{"compound": "Sc2Ga2SnO8", "space_group": "No. 12", "method": "MACE-MPA-0 (machine-learned potential)", "lowest optical phonon at the zone centre (negative if imaginary) [cm⁻¹]": 57.16}
{"compound": "Fe5GaPb2", "space_group": "No. 139", "method": "PET-OMat-S (machine-learned potential)", "lowest optical phonon at the zone centre (negative if imaginary) [cm⁻¹]": -60.26}
{"compound": "ScMnAl", "space_group": "No. 74", "method": "MACE-MPA-0 (machine-learned potential)", "lowest optical phonon at the zone centre (negative if imaginary) [cm⁻¹]": 94.77}
{"compound": "Sc3Li4", "space_group": "No. 139", "method": "DFT (PBEsol)", "lowest optical phonon at the zone centre (negative if imaginary) [cm⁻¹]": 69.21}
{"compound": "CaLa2SiO6", "space_group": "No. 148", "method": "DFT (PBEsol)", "lowest optical phonon at the zone centre (negative if imaginary) [cm⁻¹]": 87.33, "mean electronic relative permittivity": 4.701, "long-wavelength refractive index (mean over directions)": 2.168, "birefringence (extraordinary less ordinary index)": -0.061}
{"compound": "ZrNiCuSi2", "space_group": "No. 119", "method": "hybrid DFT (HSE06)", "lowest optical phonon at the zone centre (negative if imaginary) [cm⁻¹]": 164.9}
{"compound": "C2H3P", "space_group": "No. 36", "system": "at 4.5 gigapascals", "method": "r²SCAN+D3(BJ)", "lowest optical phonon at the zone centre (negative if imaginary) [cm⁻¹]": 111.8}
{"compound": "Al2BAs3", "space_group": "No. 44", "system": "under +1.5% shear between [001] and [100]", "method": "DFT (PBEsol)", "lowest optical phonon at the zone centre (negative if imaginary) [cm⁻¹]": 88.55}